First-principles data

At the HSE06 level, Mg₃Y₃PtPd₂ (101̄0) (space group P6̄2m) (12.6 Å thick layer) shows a calculated band-gap energy of 0.00 eV.

According to optB88-vdW, NbPd₂ (1 1 0) (space group I4/mmm) (11.8 Å thick layer) has a work function φ of 4.96 eV.

According to HSE06, BaPdGe (space group P213) has an electronic DOS in a window of about ±0.4 eV centered on the Fermi energy of 0.254 states/eV per atom.

According to r2SCAN+rVV10, Pb₃Sn₂Se₅ (1 0 0) (space group Immm) (8.5 Å thick layer) has a surface energy σ of 0.38 J/m^2.

According to r2SCAN+D3(BJ)-ATM, Rb₂CuVS₄ (0 1 0) (space group Fddd) (16.6 Å thick layer) has an electron affinity χ of 3.71 eV.

At the r2SCAN+SOC level, hexagonal Pd2Ge (space group P-62m) shows an electronic DOS in a window of about ±0.4 eV centered on the Fermi energy of 0.231 states/eV per atom.

According to PBEsol+D3, Ba2AuSb (space group Fm-3m) has a calculated band-gap energy of 0.58 eV.

According to HSE06, Mg₅Pd (1 0 1) (space group P4/mmm) (12.4 Å thick layer) has an electronic DOS in a window of about ±0.2 eV centered on the Fermi energy of 0.326 states/eV per atom.

According to HSE12, FeNi₂ (101̄0) (space group P6̄2m) (11.7 Å thick layer) (remark: doubtful: the cells may be in different spin or electronic states, so their differences needn't come from the stated change) has a magnetic moment per atom of 1.60 μB per atom.

According to HSE06, Zr_Al in Ta₄AlC₃ (space group P6₃/mmc) (doped with 12.5% zirconium) has an electronic DOS in a window of about ±0.4 eV centered on the Fermi energy of 0.260 states/eV per atom.

At the r2SCAN level, Ba₂Ag₆In (101̄1) (space group P3̄m1) (8.2 Å thick layer) shows a surface energy σ of 0.72 J/m^2.

According to PBEsol, neutral V_S (site 2 of 4) in Sn₄GeS₄Se (space group Cm) (supercell size: 30 atoms, reference: pure elements) has a defect formation enthalpy ΔH_f of 1.96 eV.

At the PET-OMat-S (machine-learned potential) level, Mo₂CoNiSi₂ (112̄0) (space group R3m) (3.9 Å thick layer) shows a surface energy σ of 1.79 J/m^2.

At the MS-PBEl level, neutral V_Ga in PdGaO₂ (space group P6₃/mmc) (supercell size: 32 atoms, reference: pure elements) (remark: doubtful: it includes the strain energy of another functional's geometry) shows a defect formation enthalpy ΔH_f of 6.18 eV.

According to r2SCAN, Cr_B (7-fold site) in alpha-rhombohedral B (1-in-48 replacement) has a calculated largest energy gap near the Fermi level of 1.094 eV and a calculated occupied-unoccupied gap of 1.094 eV. Experiment gives undoped B (phase not stated) a band gap of 1.55 eV (298 K).

According to r2SCAN, Ti_Zr in Sc₃ZrSn₂N₂ (space group P3m1) (1-in-4 replacement) has a substitutional energy of 0.37 eV.

According to v2-sregTM, Hf₅CoZn₄ (1 1 0) (space group P4/mmm) (6.8 Å thick layer) has an electronic DOS in a window of about ±0.2 eV centered on the Fermi energy of 0.952 states/eV per atom.

At the HSE06 level, Ga₅AlAs₅Sb (space group Pm) shows a calculated largest energy gap near the Fermi level of 1.071 eV and a calculated occupied-unoccupied gap of 1.071 eV.

According to r2SCAN+D4, Bi substituting for Se (site 3 of 4) in AuPSe4 (space group P-1) (1 in 24) has a calculated largest energy gap near the Fermi level of 0.643 eV and a calculated occupied-unoccupied gap of 0.000 eV.

According to MS1, Na₄GaI₅ (1 0 0) (space group C2/m) (6.6 Å thick layer) has a calculated band-gap energy of 2.89 eV.

At the HISS level, a neutral Zn-on-Pd antisite in Ti2PdCu2Zn2 (space group R-3m) (28-atom cell) shows an electronic DOS in a window of about ±0.4 eV centered on the Fermi energy of 0.282 states/eV per atom, a near-E_F spin polarization of 2.78 %, a total spin moment per cell of 5.553 μB and a maximum local spin moment of 0.599 μB.

According to r2SCAN, ZrPo (space group P6₃/mmc) (remark: doubtful) has a mean Fermi speed of 3.609 10⁵ m/s.

According to r2SCAN, neutral V_Ni (5-fold site) in Ca₂Ni₃AlSi₄ (space group P4̄m2) (cell size N_atoms = 30) has a mean outward NN displacement Δr around the defect of 0.057 angstrom and a largest atomic shift in the host crystal of 0.284 angstrom.

At the r2SCAN+D4 level, the (010) surface of Hg2Zn2STe3 (space group Cm) (10.8 Å film) shows a surface energy σ of 0.26 J/m^2.

According to PBEsol, ScZrPtPd (1 1 0) (space group F4̄3m) (4.6 Å thick layer) has an electronic DOS in a window of about ±0.2 eV centered on the Fermi energy of 0.853 states/eV per atom.

According to r2SCAN, AlVO₄ (1 1 0) (space group Cmcm) (9.1 Å thick layer) has a calculated band-gap energy of 1.42 eV.

According to r2SCAN+SOC, Hg_Ag in BeAg₂SnTe₄ (space group I4̄2m) (1-in-8 replacement) (remark: doubtful: the average over energy may be far from the value at the Fermi level itself, and can even change the other way) has an electronic DOS in a window of about ±0.4 eV centered on the Fermi energy of 0.199 states/eV per atom.

According to PET-OMat-S (machine-learned potential), neutral V_Te (site 1 of 2) in Y₄SiPTe₂ (space group P2/m) (supercell size: 32 atoms, reference: pure elements) has a defect formation enthalpy ΔH_f of 3.63 eV.

At the PBEsol level, In substituting for Ag in MoPd9Ag2 (space group P4/mmm) (1 in 4) shows a substitutional energy of -1.79 eV.

According to GAM, spinel Mg₂GeO₄ (remark: doubtful: it includes the strain energy of another functional's geometry) has an enthalpy of formation of -2.04 eV per atom.

According to MACE-MPA-0+D3(BJ) (machine-learned potential), Hf2STe3 (space group P-3m1) has a G_Hill of 19.91 GPa, a Young's modulus (Voigt–Reuss–Hill average) of 47.84 GPa, an elastic tensor component C11 of 80.45 GPa, an elastic tensor component C12 of 12.29 GPa, an elastic tensor component C13 of 10.81 GPa and an elastic tensor component C33 of 32.74 GPa.

At the PBEsol level, S_O (site 4 of 4) in MgTi₂O₄ (space group R3m) (1-in-16 replacement) shows a substitutional energy of 3.94 eV.